## anatase polymorph of TiO2 doped substitutionally with 1 Ga (for Ti) and interstitially with 1 H per 8 formula units, minimum-energy configuration among those examined, no residual stress, sp. gr. P1, anatase parent-cell axes (a ≤ b), monodomain at constant strain and 0 K
r2SCAN+rVV10 with PBEsol's Born charges and ε∞ results
remark: this method missed its lab check
dielectric constant along b between fields of ±1 MV/cm: 52.8
induced polarization ΔPb at 1 MV/cm (E ∥ b, polarity with the weaker response): 4.51 μC/cm²
stored energy density U under an electric field of 1 MV/cm in the less polarizable sense along b: 2.22 J/cm³
induced polarization along b at 1 MV/cm for the field polarity with the larger response: 4.66 μC/cm²
charged energy density for a b-axis field of 1 MV/cm with the dielectrically softer polarity: 2.32 J/cm³